{"formula": "SnRuSc2", "sg": "P4/mmm, #123", "xc": "SCAN+rVV10", "mean Fermi velocity [10⁵ m/s]": 5.622}